Relaxed structures from a DFT study of these cases:
- N on O's site with added H near the interface of amorphous Al2O3 on amorphous InGaZn4O7
- N on O's site near the interface of amorphous Al2O3 on amorphous InGaZn4O7

They can include metastable forms and reference structures, such as a clean host or a free molecule. Learned potentials proposed many of the starting structures, and made any amorphous part.

A periodic cell (Al52Ga11HIn11NO154Zn44, charge +5, net moment 1 μB), relaxed in r2SCAN:
274
Lattice="11 0 0 0 11 0 0 0 25.5228" pbc="T T T"
Al 3.624 1.322 0.013
Zn 3.543 4.291 0.033
O 5.465 3.75 0.14
Zn 0.564 1.289 0.153
Zn 2.424 6.832 0.182
O 8.603 7.757 0.249
Al 10.7 4.527 0.317
Zn 10.569 7.84 0.419
Zn 5.099 8.653 0.401
Ga 6.655 0.492 0.51
O 7.043 9.73 0.606
In 7.606 5.843 0.66
O 3.2 8.753 0.779
Zn 8.61 2.322 1.367
O 2.993 5.545 1.415
O 6.01 7.209 1.449
O 3.903 1.85 1.692
O 10.399 1.531 1.784
O 7.72 3.982 2.013
O 6.859 1.35 2.128
O 10.809 4.424 2.116
O 0.777 7.58 2.14
In 5.686 3.177 2.216
In 7.676 8.458 2.171
Zn 4.442 6.524 2.332
Zn 1.299 5.69 2.453
O 8.628 6.589 2.636
Zn 2.291 8.825 2.559
Zn 10.542 10.852 2.676
O 1.583 10.644 2.945
Ga 2.986 0.909 2.988
Zn 0.28 2.746 3.126
O 9.443 9.327 3.073
O 4.861 4.883 3.277
Zn 10.348 7.588 3.445
In 8.831 4.77 3.621
O 3.747 7.883 3.616
Zn 6.231 0.623 3.828
O 2.089 2.348 3.835
O 6.861 9.566 3.758
O 4.306 10.959 3.883
O 5.417 2.516 4.333
O 1.851 5.389 4.37
In 3.406 3.823 4.499
Zn 5.132 8.991 4.484
O 10.087 3.341 4.672
Ga 8.555 10.02 4.691
O 10.172 0.187 4.771
Zn 5.655 5.785 4.799
O 0.974 8.421 4.888
Zn 0.965 10.403 4.869
Zn 2.559 7.152 4.973
O 9.837 6.377 5.066
O 7.462 5.005 5.284
O 7.561 0.478 5.405
O 6.255 7.391 5.645
Zn 4.12 0.569 5.712
In 0.262 4.806 5.659
Zn 9.332 1.597 5.88
Ga 8.035 6.833 5.929
O 4.532 4.657 6.029
O 8.8 8.707 6.024
O 2.257 0.133 6.147
In 6.351 3.241 6.131
O 4.726 9.697 6.374
In 10.704 7.965 6.472
O 1.628 3.545 6.648
O 3.211 7.416 6.809
Zn 1.424 1.634 6.895
Zn 2.716 9.354 6.879
Zn 6.47 10.874 6.897
O 5.254 1.491 6.954
O 8.2 2.608 7.165
Zn 5.245 8.058 7.278
O 0.312 6.083 7.399
O 10.671 1.274 7.597
Zn 4.401 5.314 7.825
O 8.474 6.774 7.78
O 0.923 9.04 7.786
Zn 1.912 6.905 8.118
O 5.778 3.898 8.264
O 6.754 9.834 8.445
Zn 4.477 2.33 8.5
Zn 9.75 2.7 8.548
Ga 1.743 3.855 8.459
Zn 0.146 10.645 8.549
O 5.405 6.753 8.695
O 2.573 2.2 8.831
Zn 7.183 2.68 8.858
Zn 7.021 5.709 8.947
Zn 9.932 5.678 8.858
In 8.3 8.57 8.914
O 2.858 5.154 9.103
O 0.133 3.916 9.354
O 8.412 4.482 9.409
O 9.511 10.127 9.653
O 5.73 1.622 9.93
O 2.322 7.604 9.902
H 3.196 7.201 9.997
Zn 5.788 10.622 10.029
O 10.384 7.099 10.148
O 4.536 9.188 10.146
O 8.649 2.109 10.192
O 1.211 10.87 10.248
O 7.493 7.317 10.412
Zn 5.631 7.7 10.489
Ga 8.551 0.367 10.731
In 2.154 1.668 10.846
In 2.753 9.598 10.956
Zn 3.121 4.953 11.096
Ga 0.908 7.099 11.106
Ga 8.286 3.791 11.199
Zn 0.113 4.225 11.312
Zn 10.705 9.821 11.303
Ga 5.381 2.644 11.417
O 3.617 3.162 11.456
O 6.481 4.124 11.522
O 7.119 10.54 11.453
O 3.602 0.381 11.708
Zn 8.916 7.053 11.685
O 9.462 5.052 11.89
O 1.376 5.543 12.006
O 1.204 8.671 11.999
O 0.684 2.526 12.101
O 9.696 0.278 12.223
O 5.11 6.767 12.235
N 3.829 6.396 12.3
O 9.503 8.685 12.571
O 8.498 2.753 12.937
Ga 10.132 1.865 12.96
Zn 6.497 5.529 12.962
Zn 8.036 9.835 13.03
O 5.594 1.84 13.2
Al 4.245 0.597 13.304
O 3.195 6.785 13.431
O 8 6.469 13.712
Zn 0.115 8.738 13.725
Zn 9.672 5.548 13.839
Al 1.608 5.609 13.95
Zn 1.611 2.645 14.084
Ga 7.193 2.583 14.211
Zn 4.408 3.172 14.228
O 2.853 4.255 14.224
O 0.232 6.902 14.219
O 0.148 4.359 14.281
O 4.283 10.18 14.295
O 3.054 1.34 14.364
O 6.259 4.206 14.421
O 1.11 10.205 14.393
O 5.926 8.119 14.495
O 10.812 1.787 14.632
O 7.265 10.409 14.678
Al 7.458 7.449 15.139
Zn 4.145 7.522 15.091
Al 5.71 9.731 15.33
Al 2.698 10.528 15.258
Al 0.188 0.296 15.423
O 7.765 1.825 15.786
O 1.819 5.904 15.829
O 8.935 8.048 15.896
Al 10.886 3.837 15.991
Al 0.283 6.756 16.024
Al 8.059 0.111 16.067
O 9.77 10.601 16.134
O 1.584 3.231 16.244
O 4.69 3.282 16.209
Al 2.95 4.461 16.154
Al 6.012 4.792 16.164
O 4.367 5.803 16.164
O 3.044 8.967 16.164
O 6.922 6.359 16.405
O 1.548 0.489 16.492
O 10.122 5.491 16.499
O 5.38 0.172 16.583
O 6.22 8.851 16.848
O 7.515 4.135 16.949
O 0.429 8.264 16.951
Al 9.808 9.028 17.007
O 9.978 2.887 17.113
Al 4.99 1.8 17.193
Al 1.809 1.963 17.465
Al 8.108 2.555 17.515
Al 8.611 5.41 17.534
Al 2.062 8.734 17.645
O 7.743 10.88 17.791
Al 3.764 6.154 17.858
O 3.431 1.535 17.983
O 3.106 4.557 17.995
Al 6.549 7.457 17.983
Al 6.095 10.19 18.088
O 6.321 2.337 18.242
O 2.63 7.293 18.477
O 5.282 6.358 18.628
O 7.952 6.613 18.678
O 9.579 9.374 18.714
O 2.211 10.098 18.737
O 1.178 2.764 18.894
O 8.957 1.817 18.968
Al 10.325 3.029 19.041
O 9.257 4.506 19.021
O 6.053 8.757 19.213
Al 8.999 0.069 19.273
Al 3.398 0.316 19.29
O 5.154 0.108 19.379
Al 2.589 4.043 19.643
Al 5.898 3.018 19.794
O 1.22 5.281 19.951
O 0.822 8.371 20.083
Al 10.084 8.382 20.081
O 4.077 3.025 20.155
O 6.632 4.585 20.152
Al 8.352 5.529 20.192
O 10.723 0.23 20.268
Al 5.369 5.792 20.312
Al 2.075 6.973 20.274
Al 1.208 10.114 20.41
O 3.654 5.527 20.605
O 9.594 6.816 20.558
O 7.815 10.778 20.574
Al 5.096 8.553 20.67
O 2.507 0.331 20.8
O 10.582 3.058 20.883
O 3.349 8.272 20.949
Al 6.173 0.267 20.96
O 6.035 2.003 21.217
O 5.931 7.1 21.318
Al 0.554 4.46 21.365
Al 10.771 1.455 21.637
O 9.525 9.091 21.62
O 5.322 9.915 21.712
Al 4.404 2.55 21.894
O 2.168 3.792 21.934
O 8.364 5.523 22.058
O 1.836 6.588 22.087
Al 9.061 7.257 22.232
Al 8.484 10.448 22.232
O 0.99 9.992 22.357
O 9.271 1.124 22.505
Al 3.294 5.305 22.495
Al 2.385 0.265 22.587
Al 2.972 8.043 22.729
O 4.017 1.082 22.778
O 4.749 4.061 22.797
O 1.11 1.587 22.875
O 10.793 4.797 22.946
O 6.882 0.258 22.997
O 7.681 7.868 23.106
O 4.208 6.804 23.177
Al 5.999 7.191 23.19
O 10.453 7.463 23.334
O 7.564 3.348 23.411
Al 8.965 4.543 23.352
Al 10.674 9.267 23.411
Al 5.094 10.501 23.426
Al 7.923 1.627 23.536
O 3.281 9.796 23.501
Al 0.82 6.315 23.642
Al 1.635 3.224 23.697
O 9.03 9.924 23.893
Al 6.052 4.167 24.026
O 2.293 5.046 24.052
O 5.784 8.837 24.139
O 1.928 7.833 24.188
O 6.508 5.832 24.298
Al 7.767 8.881 24.597
O 3.011 2.679 24.682
Al 2.139 9.527 25.018
O 5.055 0.362 25.11
O 0.396 3.112 25.054
O 9.09 4.723 25.126
O 0.327 9.507 25.125
O 8.027 1.446 25.267
O 0.41 6.087 25.441
O 2.193 0.279 25.504

A periodic cell (Al52Ga11HIn11NO154Zn44, charge +5, net moment 1 μB), relaxed in r2SCAN:
274
Lattice="11 0 0 0 11 0 0 0 25.5228" pbc="T T T"
Al 3.632 1.318 0.011
Zn 3.55 4.283 0.039
O 5.469 3.729 0.131
Zn 0.575 1.288 0.154
Zn 2.432 6.822 0.172
O 8.614 7.752 0.25
Al 10.707 4.523 0.318
Zn 10.578 7.834 0.441
Zn 5.116 8.651 0.404
Ga 6.67 0.485 0.504
O 7.054 9.723 0.603
In 7.618 5.84 0.668
O 3.215 8.747 0.771
Zn 8.622 2.322 1.361
O 2.993 5.542 1.412
O 6.02 7.207 1.457
O 3.904 1.838 1.693
O 10.411 1.532 1.782
O 7.736 3.981 2.013
O 6.876 1.342 2.119
O 10.816 4.417 2.116
O 0.782 7.577 2.142
In 5.704 3.163 2.201
In 7.694 8.454 2.174
Zn 4.44 6.529 2.326
Zn 1.298 5.69 2.453
Zn 2.304 8.815 2.542
O 8.648 6.59 2.641
Zn 10.549 10.855 2.669
O 1.591 10.626 2.934
Ga 2.993 0.891 2.988
Zn 0.284 2.742 3.136
O 9.456 9.331 3.07
O 4.867 4.868 3.232
Zn 10.376 7.604 3.486
In 8.858 4.77 3.621
O 3.745 7.881 3.62
O 6.874 9.573 3.746
Zn 6.245 0.619 3.823
O 2.093 2.323 3.847
O 4.317 10.942 3.881
O 5.429 2.505 4.31
O 1.855 5.379 4.366
In 3.415 3.816 4.461
Zn 5.145 8.997 4.468
O 10.107 3.344 4.682
Zn 5.695 5.764 4.732
Ga 8.567 10.021 4.689
O 10.192 0.193 4.767
Zn 0.963 10.345 4.846
O 0.922 8.382 4.886
Zn 2.535 7.154 4.968
O 9.842 6.364 5.086
O 7.477 4.998 5.272
O 7.569 0.477 5.397
O 6.266 7.381 5.578
Zn 4.13 0.555 5.708
In 0.274 4.824 5.682
Zn 9.31 1.597 5.871
Ga 8.045 6.839 5.918
O 4.556 4.658 5.965
O 8.817 8.706 6.011
O 2.259 0.11 6.111
In 6.358 3.236 6.108
O 4.785 9.697 6.396
In 10.711 7.954 6.535
O 1.615 3.496 6.62
Zn 1.313 1.609 6.696
O 3.175 7.449 6.795
O 5.239 1.501 6.939
Zn 2.725 9.381 6.925
Zn 6.481 10.89 6.918
O 8.182 2.606 7.154
Zn 5.159 7.96 7.164
O 0.36 6.098 7.43
O 10.645 1.29 7.58
Zn 4.43 5.276 7.757
O 8.472 6.807 7.775
O 0.939 9.064 7.811
O 5.79 3.884 8.228
Zn 1.998 6.928 8.24
Ga 1.718 3.766 8.437
Zn 4.453 2.341 8.474
Zn 9.711 2.724 8.534
Zn 0.108 10.662 8.534
O 5.428 6.726 8.608
O 6.951 10.155 8.581
Zn 7.145 2.646 8.848
O 2.587 2.183 8.908
O 2.883 5.072 8.929
Zn 7.04 5.714 8.932
Zn 9.944 5.696 8.853
In 8.245 8.591 8.932
O 0.126 3.905 9.347
O 8.424 4.485 9.39
O 9.518 10.104 9.671
O 4.509 9.233 9.928
O 5.628 1.698 9.98
O 2.334 7.386 10.071
Zn 5.715 10.688 10.072
O 8.589 2.1 10.169
O 10.256 7.13 10.158
O 1.189 10.82 10.206
O 7.393 7.339 10.405
Zn 5.494 7.685 10.385
Ga 8.48 0.335 10.667
In 2.098 1.582 10.845
Zn 3.026 5.527 10.781
In 2.707 9.448 10.788
Ga 0.8 7.149 11.094
Ga 8.283 3.794 11.177
Zn 0.132 4.226 11.302
Zn 10.675 9.837 11.31
Ga 5.375 2.715 11.464
O 3.556 3.334 11.501
O 6.482 4.168 11.522
O 7.047 10.597 11.495
O 3.563 0.311 11.659
Zn 8.825 7.073 11.684
O 9.46 5.043 11.873
O 1.332 5.574 12.01
O 1.146 8.71 12.004
O 0.674 2.506 12.089
O 9.639 0.283 12.179
O 5.102 6.81 12.23
H 3.304 3.679 12.39
N 3.887 6.275 12.392
O 9.447 8.684 12.598
Ga 10.104 1.845 12.933
O 8.484 2.76 12.93
Zn 6.478 5.551 12.968
Zn 8.006 9.87 13.024
Al 4.227 0.543 13.243
O 5.555 1.838 13.181
O 3.194 6.774 13.447
O 8 6.45 13.719
Zn 0.077 8.732 13.717
Zn 9.683 5.537 13.802
Al 1.607 5.602 13.915
Zn 1.558 2.618 14.109
O 2.871 4.199 14.147
Ga 7.204 2.599 14.221
O 0.226 6.894 14.218
O 3.052 1.336 14.307
O 0.147 4.343 14.29
O 4.285 10.178 14.305
Zn 4.394 3.014 14.383
O 6.238 4.194 14.43
O 1.109 10.167 14.416
O 5.936 8.121 14.503
O 10.796 1.738 14.598
O 7.263 10.418 14.698
Al 7.47 7.448 15.136
Zn 4.152 7.522 15.084
Al 5.714 9.732 15.342
Al 2.697 10.498 15.255
Al 0.191 0.276 15.423
O 7.772 1.829 15.794
O 1.82 5.873 15.8
O 8.941 8.047 15.902
Al 10.909 3.882 16.017
Al 0.297 6.761 16.012
Al 8.067 0.114 16.079
O 1.605 3.226 16.232
Al 2.956 4.467 16.157
Al 6.024 4.798 16.167
O 4.368 5.793 16.163
O 3.055 8.953 16.173
O 9.777 10.601 16.157
O 4.7 3.277 16.275
O 6.926 6.365 16.409
O 1.568 0.496 16.474
O 10.145 5.509 16.529
O 5.381 0.172 16.601
O 7.529 4.142 16.947
O 6.212 8.848 16.859
O 0.441 8.26 16.952
Al 9.816 9.021 17.012
O 9.999 2.899 17.107
Al 5.009 1.784 17.25
Al 1.819 1.959 17.465
Al 8.129 2.566 17.517
Al 8.622 5.416 17.542
Al 2.069 8.729 17.651
O 7.746 10.871 17.8
Al 3.776 6.152 17.864
O 3.432 1.53 18.003
O 3.098 4.563 17.995
Al 6.556 7.456 17.987
Al 6.1 10.183 18.099
O 6.35 2.339 18.267
O 2.639 7.288 18.479
O 5.294 6.349 18.629
O 7.961 6.615 18.686
O 9.587 9.364 18.718
O 2.21 10.096 18.738
O 1.186 2.765 18.889
O 8.983 1.806 18.952
Al 10.338 3.026 19.041
O 9.255 4.495 19.023
O 6.059 8.752 19.223
Al 9.007 0.061 19.272
Al 3.399 0.304 19.3
O 5.159 0.112 19.382
Al 2.598 4.044 19.646
Al 5.915 3.022 19.813
O 1.226 5.277 19.951
O 0.828 8.365 20.086
Al 10.09 8.368 20.081
O 4.091 3.03 20.157
O 6.643 4.589 20.164
Al 8.36 5.523 20.199
O 10.729 0.224 20.272
Al 5.376 5.792 20.319
Al 2.081 6.967 20.277
Al 1.208 10.108 20.419
O 3.659 5.528 20.604
O 9.611 6.8 20.562
O 7.822 10.782 20.574
Al 5.103 8.549 20.679
O 2.51 0.32 20.808
O 10.592 3.054 20.882
Al 6.182 0.267 20.968
O 3.355 8.268 20.951
O 6.04 2.002 21.231
O 5.936 7.098 21.326
Al 0.561 4.457 21.367
Al 10.778 1.452 21.638
O 9.521 9.08 21.613
O 5.325 9.917 21.712
Al 4.404 2.55 21.899
O 2.178 3.787 21.933
O 8.369 5.521 22.063
O 1.842 6.582 22.088
Al 9.068 7.254 22.233
Al 8.495 10.444 22.231
O 0.99 9.988 22.365
O 9.278 1.121 22.503
Al 3.3 5.302 22.498
Al 2.388 0.261 22.595
Al 2.978 8.04 22.731
O 4.02 1.08 22.782
O 4.755 4.062 22.797
O 1.116 1.586 22.876
O 10.8 4.792 22.947
O 6.89 0.252 22.995
O 7.688 7.859 23.113
O 4.212 6.8 23.181
Al 6.005 7.186 23.198
O 10.459 7.46 23.333
O 7.572 3.345 23.409
Al 8.972 4.54 23.355
Al 10.683 9.259 23.426
Al 5.1 10.495 23.429
Al 7.929 1.624 23.533
O 3.288 9.791 23.499
Al 0.823 6.311 23.642
Al 1.641 3.222 23.699
O 9.04 9.919 23.891
Al 6.06 4.162 24.026
O 2.298 5.042 24.053
O 5.79 8.833 24.137
O 1.93 7.83 24.185
O 6.51 5.827 24.308
Al 7.779 8.874 24.598
O 3.016 2.676 24.683
Al 2.146 9.521 25.018
O 5.064 0.357 25.109
O 0.402 3.109 25.053
O 9.097 4.718 25.128
O 0.335 9.5 25.136
O 8.04 1.441 25.262
O 0.415 6.083 25.441
O 2.201 0.274 25.493

A periodic cell (Al52Ga11HIn11NO154Zn44, charge +5, net moment 1 μB), relaxed in r2SCAN:
274
Lattice="11 0 0 0 11 0 0 0 25.5228" pbc="T T T"
O 2.192 0.273 0
Al 3.625 1.316 0.022
Zn 3.546 4.278 0.056
Zn 2.465 6.797 0.136
Zn 0.576 1.308 0.153
O 5.472 3.755 0.154
Al 10.702 4.537 0.336
O 8.604 7.741 0.262
Zn 5.111 8.644 0.41
Ga 6.669 0.492 0.502
Zn 10.579 7.84 0.461
O 7.05 9.728 0.607
In 7.598 5.835 0.677
O 3.21 8.741 0.772
Zn 8.613 2.344 1.369
O 2.997 5.548 1.426
O 6.011 7.2 1.476
O 3.905 1.849 1.701
O 10.414 1.565 1.789
O 6.862 1.365 2.114
O 7.725 4.002 2.05
O 10.813 4.435 2.141
In 5.684 3.179 2.227
O 0.767 7.586 2.186
In 7.696 8.454 2.169
Zn 4.438 6.518 2.361
Zn 1.306 5.705 2.467
Zn 2.296 8.822 2.531
Zn 10.586 10.87 2.635
O 8.645 6.615 2.702
Ga 2.991 0.913 2.999
O 9.467 9.366 3.025
O 1.601 10.635 2.954
Zn 0.287 2.756 3.16
O 4.851 4.87 3.305
Zn 10.369 7.637 3.534
O 3.724 7.884 3.63
In 8.864 4.785 3.656
O 6.865 9.584 3.723
Zn 6.233 0.622 3.797
O 2.101 2.344 3.862
O 4.311 10.949 3.886
O 5.412 2.497 4.345
O 1.871 5.396 4.396
Zn 5.137 8.991 4.414
In 3.408 3.821 4.56
Ga 8.595 10.071 4.621
O 10.21 0.232 4.743
O 10.116 3.363 4.725
Zn 5.733 5.714 4.792
Zn 0.965 10.384 4.871
Zn 2.5 7.193 4.981
O 0.906 8.418 4.954
O 9.853 6.378 5.138
O 7.58 0.497 5.35
O 7.511 4.976 5.353
O 6.284 7.364 5.581
Zn 4.129 0.544 5.716
In 0.297 4.843 5.718
Zn 9.369 1.617 5.879
Ga 8.077 6.91 5.915
O 8.823 8.756 5.92
In 6.388 3.18 6.131
O 4.617 4.598 6.078
O 2.276 0.123 6.156
O 4.82 9.656 6.355
O 1.674 3.53 6.636
In 10.683 7.992 6.614
Zn 6.45 10.705 6.732
O 3.147 7.484 6.827
Zn 1.375 1.62 6.85
O 5.283 1.445 6.971
Zn 2.62 9.375 6.97
Zn 5.112 7.899 7.123
O 8.114 2.493 7.195
O 0.424 6.131 7.456
O 10.623 1.412 7.609
O 8.612 7.046 7.788
O 0.845 9.192 7.844
Zn 4.446 5.229 7.874
O 5.702 3.745 8.331
Zn 2.08 6.841 8.316
Zn 4.41 2.143 8.529
Zn 9.601 2.885 8.53
Ga 1.738 3.77 8.47
O 7.076 10.475 8.55
Zn 7.215 1.503 8.605
O 5.528 6.683 8.566
Zn 0.113 10.809 8.613
O 2.527 2.106 8.841
Zn 10.076 5.759 8.921
Zn 7.279 5.996 8.947
In 8.286 8.811 8.995
H 6.292 3.86 9.087
O 2.91 5.037 9.063
O 8.478 4.58 9.298
O 0.141 3.937 9.364
O 4.565 9.219 9.801
O 9.573 10.226 9.787
O 5.682 1.578 9.956
O 8.56 2.105 10.144
O 2.427 7.457 10.064
O 10.364 7.151 10.236
Zn 5.711 10.618 10.268
O 1.242 10.879 10.263
O 7.421 7.491 10.385
Zn 5.424 7.609 10.352
In 2.763 9.462 10.748
Ga 8.586 0.424 10.884
In 2.195 1.617 10.912
Zn 3.085 5.033 11.048
Ga 8.251 3.794 11.063
Ga 0.955 7.151 11.12
Zn 0.11 4.241 11.332
Ga 5.365 2.676 11.401
O 3.595 3.173 11.425
O 6.457 4.165 11.405
Zn 10.775 9.884 11.394
O 3.687 0.241 11.642
O 7.134 10.579 11.552
Zn 8.89 7.111 11.663
O 9.405 5.034 11.835
O 1.356 5.553 12.033
O 1.235 8.724 12.041
O 0.686 2.531 12.117
O 5.101 6.809 12.177
O 9.741 0.325 12.334
N 3.901 6.238 12.408
O 9.496 8.712 12.598
O 8.454 2.758 12.899
Zn 6.499 5.545 12.897
Ga 10.122 1.954 13.015
Zn 8.032 9.799 13.108
O 5.574 1.849 13.168
Al 4.243 0.562 13.261
O 3.207 6.8 13.418
O 7.987 6.489 13.673
Zn 0.127 8.742 13.74
Zn 9.663 5.564 13.782
Al 1.6 5.624 13.939
Zn 1.614 2.674 14.053
Ga 7.174 2.59 14.197
Zn 4.386 3.167 14.204
O 2.843 4.266 14.231
O 0.211 6.906 14.223
O 3.021 1.339 14.263
O 0.127 4.369 14.25
O 4.268 10.198 14.324
O 6.245 4.225 14.377
O 1.063 10.247 14.402
O 5.912 8.13 14.496
O 10.78 1.872 14.706
O 7.236 10.419 14.71
Al 7.441 7.443 15.119
Zn 4.121 7.536 15.09
Al 2.665 10.533 15.24
Al 0.164 0.34 15.442
Al 5.686 9.736 15.352
O 7.75 1.838 15.781
O 1.814 5.92 15.821
Al 10.847 3.772 15.938
O 8.89 8.076 15.895
Al 0.263 6.734 16.024
Al 8.041 0.127 16.082
Al 2.93 4.476 16.143
Al 6 4.795 16.135
O 2.999 8.969 16.149
O 1.57 3.246 16.238
O 4.691 3.277 16.185
O 4.359 5.807 16.159
O 9.756 10.623 16.151
O 6.91 6.36 16.391
O 1.553 0.519 16.481
O 10.098 5.465 16.472
O 5.371 0.18 16.601
O 7.495 4.136 16.939
O 6.144 8.843 16.869
O 0.399 8.247 16.954
Al 9.788 9.034 17.003
O 9.961 2.879 17.13
Al 4.986 1.81 17.192
Al 1.811 1.986 17.463
Al 8.094 2.564 17.524
Al 8.601 5.404 17.521
Al 2.035 8.73 17.639
O 7.725 10.875 17.801
Al 3.759 6.161 17.85
O 3.428 1.548 17.99
O 3.103 4.56 17.987
Al 6.539 7.458 17.983
Al 6.076 10.188 18.101
O 6.31 2.341 18.251
O 2.619 7.294 18.476
O 5.268 6.371 18.635
O 7.944 6.607 18.667
O 9.573 9.38 18.715
O 2.189 10.1 18.73
O 1.175 2.772 18.897
O 8.94 1.817 18.98
Al 10.315 3.029 19.041
O 9.242 4.502 19.018
O 6.08 8.759 19.236
Al 8.985 0.07 19.278
Al 3.38 0.315 19.285
O 5.134 0.098 19.392
Al 2.58 4.046 19.63
Al 5.886 3.023 19.801
O 1.218 5.279 19.959
O 0.814 8.37 20.091
Al 10.075 8.384 20.079
O 4.064 3.033 20.163
O 6.621 4.59 20.157
Al 8.343 5.529 20.188
O 10.715 0.232 20.276
Al 5.359 5.798 20.315
Al 2.073 6.973 20.277
Al 1.196 10.114 20.412
O 3.646 5.531 20.613
O 9.58 6.819 20.553
O 7.806 10.785 20.585
Al 5.101 8.555 20.676
O 2.497 0.327 20.802
O 10.58 3.06 20.888
Al 6.162 0.268 20.962
O 3.35 8.274 20.952
O 6.021 2.004 21.223
O 5.924 7.098 21.33
Al 0.553 4.458 21.375
Al 10.767 1.457 21.643
O 9.514 9.09 21.62
O 5.322 9.915 21.725
Al 4.391 2.554 21.9
O 2.164 3.795 21.961
O 8.365 5.521 22.06
O 1.832 6.589 22.094
Al 9.055 7.259 22.229
Al 8.481 10.45 22.239
O 0.984 9.99 22.368
O 9.269 1.125 22.513
Al 3.29 5.309 22.503
Al 2.379 0.264 22.589
Al 2.967 8.048 22.729
O 4.008 1.085 22.786
O 4.743 4.062 22.81
O 1.105 1.587 22.888
O 6.88 0.261 23.013
O 10.792 4.8 22.957
O 7.679 7.862 23.116
O 4.201 6.809 23.191
Al 5.995 7.192 23.198
O 10.444 7.463 23.335
O 7.562 3.353 23.421
Al 8.963 4.55 23.363
Al 10.672 9.263 23.426
Al 5.094 10.502 23.435
Al 7.923 1.632 23.541
O 3.279 9.799 23.507
Al 0.809 6.321 23.648
Al 1.635 3.229 23.709
O 9.03 9.921 23.9
Al 6.049 4.17 24.033
O 2.299 5.057 24.073
O 5.784 8.835 24.147
O 1.919 7.838 24.187
O 6.503 5.834 24.311
Al 7.771 8.872 24.603
O 3.007 2.677 24.699
Al 2.137 9.522 25.023
O 5.058 0.363 25.118
O 0.4 3.128 25.066
O 9.089 4.72 25.144
O 0.325 9.501 25.144
O 8.043 1.452 25.272
O 0.412 6.095 25.456
